Computed values

GGA-PBEsol gives tetragonal KNa2VO4 (space group I-42m, tetragonal) a volume of 14.9 Å³ per atom.
r2SCAN meta-GGA predicts that monoclinic La4Gd2O9 (space group C2/m, monoclinic) has a volume of 16.2 Å³ per atom.
r2SCAN meta-GGA gives DyAlO3 (space group R-3c) a volume of 10.1 Å³ per atom.
r2SCAN+rVV10 predicts that K2PbCl6 (space group Fm-3m) has a volume of 27.9 Å³ per atom.